Calculated properties

Task: estimate the DFT-PBEsol result for a neutral As-on-Ga antisite (next to 1 As and 3 P) in Ga3Al5P4As4 (R3m) (48-atom cell, from the pure elements).
Answer: formation energy E_f 2.16 eV